Simulation summary

At the r2SCAN level, Sr₂BC₃N₃ [Pm, no. 6] shows a density of 2.82 g cm⁻³, a signed distance to the hull of all other phases (positive above) of 451 meV atom⁻¹ and an atomisation energy per atom of 5.63 eV per atom. According to r2SCAN, CsNa₂Pb₂Cl₇ [I4/mmm, no. 139] has a density of 3.76 g cm⁻³, a signed distance to the hull of all other phases (positive above) of 45 meV atom⁻¹ and an atomisation energy per atom of 3.22 eV per atom.